Simulation summary

Crystal & Space group & Case & Functional & Remark & Result \\
\hline
I5 Na4 Tl1 & Immm & - & HISS+SOC & - & calculated band gap 3.49 eV \\
ordered Hf$_{0.5}$Zr$_{0.5}$Zn & P4/mmm & Zr-site Na, on 1 of 8 sublattice sites & HSE06 hybrid DFT & doubtful: it includes the strain energy of another functional's geometry & substitution energy 1.69 eV \\
Ni5 Sc4 Zr1 & P4/mmm & (110) slab, 8.8-Å-thick slab & r2SCAN meta-GGA & - & surface energy 1.39 J/m² \\
Pt1 Ru1 & C2/m & Pt-site Pd, on 1 of 18 sublattice sites & SevenNet-0 (machine-learned potential) & - & substitution energy -0.01 eV \\
Cr1 H1 O2 & Cc & neutral H monovacancy, 32-atom cell, chemical potentials of the pure elements & r²SCAN+rVV10 & - & defect formation energy 1.66 eV \\
Cu1 Ge1 P1 S1 & R3m & - & r2SCAN meta-GGA & - & volume 18.7 Å³ per atom \\
Hf3 N6 Ti2 Zr1 & P1 & neutral N monovacancy (next to 2 Hf, 2 Ti and 2 Zr), calculated in a cell of 36 atoms & r2SCAN meta-GGA & - & density of states within about 0.4 eV of the Fermi level 0.373 states/eV per atom \\
NiCu3 & C2/m & neutral Cu vacancy (site 2 of 3), 32-atom cell & HSE06 hybrid DFT & - & density of states within about 0.4 eV of the Fermi level 0.236 states/eV per atom \\
LiRuF6 & P312 & neutral F vacancy, 24-atom cell & r2SCAN meta-GGA & - & net spin moment of the cell 8 μB; largest spin moment on one atom 2.153 μB \\
Mo3 Ti4 & Cm & (010) slab, 7.9-Å-thick slab & r2SCAN meta-GGA & - & calculated band gap 0.00 eV \\
Br2 Cl4 Os1 Rb2 & I4/mmm & (101) slab, 11.6-Å-thick slab & HSE06 hybrid DFT & - & net moment 0.22 μB per atom \\
C1 Hf2 Ni1 & Cmcm & (001) slab, 5.1-Å-thick slab & vdW-DF3-opt2 & - & density of states within about 0.2 eV of the Fermi level 0.707 states/eV per atom \\